r2SCAN+rVV10 run on NaGaCl4 [P212121] finished: formation energy = -1.69 eV per atom
DD-r2SCANH with spin-orbit coupling run on NaBrF4 [I4/mcm] finished: theoretical band gap = 7.36 eV
DFT (PBE) run on CaPd2In [Fm-3m] finished: magnetic moment = 0.00 μB per atom
DFT (PBEsol) run on La2AlSiH3 [Pm] finished: volume = 15.4 Å³ per atom
r2SCAN meta-GGA run on Mg3Co2O6 [C2/m] finished: magnetic moment = 0.00 μB per atom
r2SCAN with independent particles and r2SCAN's gap run on hexagonal ZnIn2S4 [P3m1] finished: electronic permittivity by independent particles = 7.20, spread of the onset of absorption between polarisations = 0.73 eV; vs measured: ZnIn2S4 (layered): electronic permittivity = 6 (in the basal plane, 300 K, infrared)
r2SCAN meta-GGA run on NaLu2AuO4 [P-3m1] finished: formation energy = -2.73 eV per atom
r2SCAN+rVV10 run on LiN3 [C2/m] finished: density = 1.95 g/cm³, energy above competing phases = 51 meV/atom, cohesive energy = 4.22 eV/atom; vs measured: density = 1.83 g/cm³ (monoclinic)
r2SCAN+rVV10 run on SrNb2Se4 [Pmn21] finished: volume = 23.7 Å³ per atom
r2SCAN, of the electrons alone, at long wavelengths run on SrBe3O4 [P-62c] finished: refractive index = 1.726, birefringence = 0.015
phonons alone in r2SCAN, at 300 K run on Sc2RuPd [Fm-3m] finished: mean free path of electrons at 300 K in r2SCAN = 36.4 nm
HSE06 hybrid DFT run on Cs2KSb [P63/mmc] finished: theoretical least direct gap = 0.98 eV